An O atom (bonded to 2 In and 1 Ga at 1.86 to 2.10 Å) in InGaZnO4 in a low-density amorphous state at 5.53 g/cm³ (defect-free quenched configuration #6) was studied in LAK on r²SCAN geometries (remark: such values missed their lab check; a learned potential made the glass), where its ¹⁷O QCC (C_Q) equals 4.40 MHz.